According to HSE, PdRb2H2 in I4/mmm, No. 139 has a volume of 24.3 Å³ per atom.

At the GGA-PBEsol level, Mo12Rh3Pb in Fm-3 shows a volume of 15.4 Å³ per atom.

At the r²SCAN level, AlGaPd in I4mm, No. 107 shows a volume of 15.0 Å³ per atom.

According to GGA-PBEsol, Ag4Pt4ScY3 in Cm, No. 8 has a volume of 19.2 Å³ per atom.

According to GGA-PBEsol, Sc2SbSe in C2/m has a volume of 21.9 Å³ per atom.

At the GGA-PBEsol level, Sr4NiPd3In4 in Pm shows a volume of 23.7 Å³ per atom.

According to r²SCAN+SOC, Ru3V in P63/mmc, No. 194 has a volume of 13.4 Å³ per atom.

At the PET-MAD-S 1.6 (machine-learned potential) level, TiHfAsP in P-3m1, No. 164 shows a volume of 17.5 Å³ per atom.

At the GGA-PBEsol level, CuAg3Hg2Sn2Te8 in C2 shows a volume of 31.9 Å³ per atom.

According to r²SCAN, Au3Ag in I4/mmm has a volume of 17.5 Å³ per atom.

According to MACE-MPA-0 (machine-learned potential), Ir2Sr2Ba2O9 in P-3m1, No. 164 has a volume of 16.7 Å³ per atom.

According to r²SCAN, Pt8In in I4/mmm has a volume of 15.7 Å³ per atom.

At the HSE level, Zn2HgMgTe4 in Fmm2, No. 42 shows a volume of 31.6 Å³ per atom.

According to r²SCAN+rVV10, TiCu2Li2S4 in I-42m, No. 121 has a volume of 18.6 Å³ per atom.

At the MACE-MPA-0 (machine-learned potential) level, TiZr3Mg4O12 in P-1, No. 2 shows a volume of 11.4 Å³ per atom.

According to r²SCAN+D3(BJ), AlCu2Ca in R-3m, No. 166 has a volume of 18.8 Å³ per atom.